| Crystal | System | Theory | Remark | Core-level Ir 4f7/2 binding energy (from the Fermi level, calibrated to one measured line) [eV] | Core-level Ir 4f7/2 binding-energy shift (relative to the substrate's own line) [eV] | Initial-state part of the Ir 4f7/2 shift (relative to the substrate's own line) [eV] | Final-state (screening) part of the Ir 4f7/2 shift (relative to the substrate's own line) [eV] |
|---|---|---|---|---|---|---|---|
| clean Ir(111) surface | surface Ir atom (bonded to 9 Ir, and to Cl and Al of the adsorbate; 0.1 Å above the adsorbate-free surface's top heavy atom) beside intact adsorbed AlMeCl2, coverage 0.98 per nm² | r2SCAN ΔSCF on r2SCAN+rVV10 geometries | its lab check passed, but had no case like this | 60.57 | -0.24 | -0.26 | 0.02 |